{"compound": "Al3Hf", "space_group": "#139", "system": "free-standing (112) slab, 0.23 nm thick,, D022 structure, 1 atomic layer", "method": "PBEsol + non-self-consistent spin-orbit coupling on rescaled r2SCAN geometries", "remark": "the relaxation wasn't fully converged; functionals differ widely on its moments; run without spin, though it may be magnetic", "density of states at the Fermi level [states/(eV atom)]": 1.28}
{"compound": "TaC", "space_group": "Fm-3m", "system": "free-standing 2.9 nm thick (100) film, 13 atomic layers", "method": "RPBE on rescaled r2SCAN geometries", "density of states at the Fermi level [states/(eV atom)]": 0.312}